Calculated properties

HCOOH(ads) → CHOH(ads) + O(ads) on Ru(0001) at a F precoverage of 11.8 nm⁻², in-plane cell area 1.02 nm²; RPBE//rev-vdW-DF2; activation barrier from the adsorbed reactant: 2.29 eV; reverse activation barrier from the separately adsorbed products: 0.48 eV; energy of the transition state relative to the gas-phase reactant: 1.80 eV; energy of the transition state less that on the clean surface, both relative to the gas: 1.08 eV